Simulation summary

compound; theory; remark; adsorption energy from the free atom (negative if bound) [eV]
a single W adatom on Cu(100) with Al in a quarter of its top layer; RPBE; "the same calculation in r2SCAN+rVV10 missed its lab check on metal adatoms; the adatom is metastable, as it's lower once it enters or rearranges the surface; functionals disagree on its spin; the added element's arrangement is assumed"; -3.152